First-principles data

An Ir atom occupying a Hf lattice site in monoclinic HfO₂ (total magnetization (μB): 3 for q = +2, 2 for q = +1, metastable minimum for q = +1) was studied in HISS (remark: the spin is unsure; the host also self-traps holes; such values missed their lab check), where its vertical emission energy if radiative (hole capture at charge +1) equals 0.25 eV and its vertical photoionization energy (hole release from charge +2) equals 2.06 eV.